Crystal; Symmetry; System; Method; Remark; Result
triclinic Sr3P4O13; P-1, triclinic; holes; r²SCAN with spin–orbit coupling; The holes are so heavy that they may hop rather than move in bands, which the calculation assumes; S at carrier concentration 1e+21 cm⁻³ and T = 300 K 116 μV K⁻¹
hexagonal GeSb4Te7; P-3m1; holes; r²SCAN with spin–orbit coupling; The undoped crystal's own electrons and holes change the coefficient by 10 μV/K or more up to 10¹⁸ per cm³ at 300 K, up to 10¹⁹ at 600 K and up to 10²⁰ at 900 K, and the second set's often at heavier doping and lower temperature too. Those values hang on the gap, and on giving electrons and holes the same relaxation time. r2SCAN usually makes a gap too narrow. HSE06 gives these bands a gap of 0.10 eV; S at carrier concentration 1e+21 cm⁻³ and T = 300 K 9 μV K⁻¹
orthorhombic La5B4N9; Pbcm, orthorhombic; electrons; HSE06 hybrid DFT; -; "S at carrier concentration 1e+18 cm⁻³ and T = 300 K -554 μV K⁻¹; S at carrier concentration 1e+19 cm⁻³ and T = 300 K -357 μV K⁻¹; S at carrier concentration 1e+20 cm⁻³ and T = 300 K -174 μV K⁻¹; S at carrier concentration 1e+21 cm⁻³ and T = 300 K -48 μV K⁻¹"
rhombohedral K3B6O10Cl; R3m, rhombohedral; holes; HSE06 with spin–orbit coupling; The holes are so heavy that they may hop rather than move in bands, which the calculation assumes; "S at carrier concentration 1e+18 cm⁻³ and T = 300 K 784 μV K⁻¹; S at carrier concentration 1e+19 cm⁻³ and T = 300 K 585 μV K⁻¹; S at carrier concentration 1e+20 cm⁻³ and T = 300 K 387 μV K⁻¹; S at carrier concentration 1e+21 cm⁻³ and T = 300 K 189 μV K⁻¹"
hibonite (CaAl12O19); -; electrons; HSE06 with spin–orbit coupling; -; "S at carrier concentration 1e+18 cm⁻³ and T = 300 K -383 μV K⁻¹; S at carrier concentration 1e+19 cm⁻³ and T = 300 K -194 μV K⁻¹; S at carrier concentration 1e+20 cm⁻³ and T = 300 K -59 μV K⁻¹"
Sn2Sb2Te5; P-3m1; holes; HSE06 with spin–orbit coupling; -; S at carrier concentration 1e+21 cm⁻³ and T = 300 K 35 μV K⁻¹
monoclinic CuAuSe4; P2_1/m, monoclinic; electrons; r²SCAN with spin–orbit coupling; The undoped crystal's own electrons and holes change the coefficient by 10 μV/K or more up to 10¹⁸ per cm³ at 300 K, up to 10¹⁹ at 600 K and up to 10²⁰ at 900 K, and the second set's often at heavier doping and lower temperature too. Those values hang on the gap, and on giving electrons and holes the same relaxation time. r2SCAN usually makes a gap too narrow. HSE06 gives these bands a gap of 0.52 eV; S at carrier concentration 1e+21 cm⁻³ and T = 300 K -34 μV K⁻¹
21H-SiC; -; electrons; HSE06 with spin–orbit coupling; -; "S at carrier concentration 1e+18 cm⁻³ and T = 300 K -434 μV K⁻¹; S at carrier concentration 1e+19 cm⁻³ and T = 300 K -236 μV K⁻¹; S at carrier concentration 1e+20 cm⁻³ and T = 300 K -58 μV K⁻¹"
rhombohedral Ba4Se3S; R-3m, rhombohedral; electrons; r²SCAN with spin–orbit coupling; -; S at carrier concentration 1e+21 cm⁻³ and T = 300 K -26 μV K⁻¹
tetragonal Cd2OS; I-42d, tetragonal; holes; HSE06 with spin–orbit coupling; -; "S at carrier concentration 1e+18 cm⁻³ and T = 300 K 524 μV K⁻¹; S at carrier concentration 1e+19 cm⁻³ and T = 300 K 331 μV K⁻¹; S at carrier concentration 1e+20 cm⁻³ and T = 300 K 167 μV K⁻¹; S at carrier concentration 1e+21 cm⁻³ and T = 300 K 77 μV K⁻¹"
monoclinic Ba3B6O11F2; P2_1, monoclinic; electrons; HSE06 with spin–orbit coupling; -; S at carrier concentration 1e+21 cm⁻³ and T = 300 K -15 μV K⁻¹
tetragonal Y2Zr8O19; P-4m2, tetragonal; electrons; HSE06 with spin–orbit coupling; -; "S at carrier concentration 1e+18 cm⁻³ and T = 300 K -442 μV K⁻¹; S at carrier concentration 1e+19 cm⁻³ and T = 300 K -244 μV K⁻¹; S at carrier concentration 1e+20 cm⁻³ and T = 300 K -67 μV K⁻¹"
tetragonal BaCu2O4; I4_1/a, tetragonal; holes; HSE06 with spin–orbit coupling; -; "S at carrier concentration 1e+18 cm⁻³ and T = 300 K 755 μV K⁻¹; S at carrier concentration 1e+19 cm⁻³ and T = 300 K 556 μV K⁻¹; S at carrier concentration 1e+20 cm⁻³ and T = 300 K 359 μV K⁻¹; S at carrier concentration 1e+21 cm⁻³ and T = 300 K 166 μV K⁻¹"
rhombohedral ZnZrO3; R-3c, rhombohedral; holes; HSE06 with spin–orbit coupling; -; "S at carrier concentration 1e+18 cm⁻³ and T = 300 K 673 μV K⁻¹; S at carrier concentration 1e+19 cm⁻³ and T = 300 K 474 μV K⁻¹; S at carrier concentration 1e+20 cm⁻³ and T = 300 K 280 μV K⁻¹; S at carrier concentration 1e+21 cm⁻³ and T = 300 K 122 μV K⁻¹"
monoclinic SrCuSbTe3; P2_1/m, monoclinic; electrons; r²SCAN with spin–orbit coupling; The undoped crystal's own electrons and holes change the coefficient by 10 μV/K or more up to 10¹⁸ per cm³ at 600 K and up to 10¹⁹ at 900 K, and the second set's often at heavier doping and lower temperature too. Those values hang on the gap, and on giving electrons and holes the same relaxation time. r2SCAN usually makes a gap too narrow. HSE06 gives these bands a gap of 0.89 eV; S at carrier concentration 1e+21 cm⁻³ and T = 300 K -30 μV K⁻¹
RbC8; Fddd; holes; r²SCAN with spin–orbit coupling; The undoped crystal's own electrons and holes change the coefficient by 10 μV/K or more up to 10²¹ per cm³ at 300 K, up to 10²¹ at 600 K and up to 10²¹ at 900 K, and the second set's often at heavier doping and lower temperature too. Those values, of which some even have their sign reversed, hang on the overlap, and on giving electrons and holes the same relaxation time. r2SCAN can close a real gap. HSE06 gives these bands no gap; "S at carrier concentration 1e+18 cm⁻³ and T = 300 K -7 μV K⁻¹; S at carrier concentration 1e+19 cm⁻³ and T = 300 K -7 μV K⁻¹; S at carrier concentration 1e+20 cm⁻³ and T = 300 K -7 μV K⁻¹"
rhombohedral Ge3As2Te6; R3m, rhombohedral; electrons; HSE06 with spin–orbit coupling; -; "S at carrier concentration 1e+18 cm⁻³ and T = 300 K 46 μV K⁻¹; S at carrier concentration 1e+19 cm⁻³ and T = 300 K 45 μV K⁻¹; S at carrier concentration 1e+20 cm⁻³ and T = 300 K 19 μV K⁻¹; S at carrier concentration 1e+21 cm⁻³ and T = 300 K -16 μV K⁻¹"
BaAgBiTe3; P21/m; electrons; HSE06 with spin–orbit coupling; -; S at carrier concentration 1e+21 cm⁻³ and T = 300 K -9 μV K⁻¹
trigonal Bi4SnTe7; P-3m1, trigonal; holes; HSE06 with spin–orbit coupling; -; S at carrier concentration 1e+21 cm⁻³ and T = 300 K -5 μV K⁻¹
Na2S2O8; P-1; holes; HSE06 with spin–orbit coupling; The holes are so heavy that they may hop rather than move in bands, which the calculation assumes; "S at carrier concentration 1e+18 cm⁻³ and T = 300 K 785 μV K⁻¹; S at carrier concentration 1e+19 cm⁻³ and T = 300 K 587 μV K⁻¹; S at carrier concentration 1e+20 cm⁻³ and T = 300 K 388 μV K⁻¹; S at carrier concentration 1e+21 cm⁻³ and T = 300 K 191 μV K⁻¹"
tetragonal Ca4BiSbS; I4mm, tetragonal; electrons; HSE06 with spin–orbit coupling; -; "S at carrier concentration 1e+18 cm⁻³ and T = 300 K -379 μV K⁻¹; S at carrier concentration 1e+19 cm⁻³ and T = 300 K -196 μV K⁻¹; S at carrier concentration 1e+20 cm⁻³ and T = 300 K -84 μV K⁻¹; S at carrier concentration 1e+21 cm⁻³ and T = 300 K -42 μV K⁻¹"
tetragonal K2PdBr4; P4/mmm, tetragonal; holes; HSE06 with spin–orbit coupling; -; "S at carrier concentration 1e+18 cm⁻³ and T = 300 K 690 μV K⁻¹; S at carrier concentration 1e+19 cm⁻³ and T = 300 K 492 μV K⁻¹; S at carrier concentration 1e+20 cm⁻³ and T = 300 K 296 μV K⁻¹; S at carrier concentration 1e+21 cm⁻³ and T = 300 K 117 μV K⁻¹"
naldrettite (Pd2Sb); -; holes; r²SCAN with spin–orbit coupling; The undoped crystal's own electrons and holes change the coefficient by 10 μV/K or more up to 10²¹ per cm³ at 300 K, up to 10²¹ at 600 K and up to 10²¹ at 900 K, and the second set's often at heavier doping and lower temperature too. Those values, of which some even have their sign reversed, hang on the overlap, and on giving electrons and holes the same relaxation time. HSE06 gives these bands no gap; "S at carrier concentration 1e+18 cm⁻³ and T = 300 K -1 μV K⁻¹; S at carrier concentration 1e+19 cm⁻³ and T = 300 K -1 μV K⁻¹"
rhombohedral YBiO3; R3c, rhombohedral; holes; HSE06 with spin–orbit coupling; -; "S at carrier concentration 1e+18 cm⁻³ and T = 300 K 726 μV K⁻¹; S at carrier concentration 1e+19 cm⁻³ and T = 300 K 527 μV K⁻¹; S at carrier concentration 1e+20 cm⁻³ and T = 300 K 330 μV K⁻¹; S at carrier concentration 1e+21 cm⁻³ and T = 300 K 142 μV K⁻¹"